Simulation summary

compound	system	functional	remark	metastable (+3/+4) level relative to the valence band maximum [eV]
zircon-type ZrSiO4	N–Y complex (N_O–Y_Zr)	r²SCAN	N_O–Y_Zr(+4) may not be converged; the host may rearrange around N_O–Y_Zr(+4)	0.63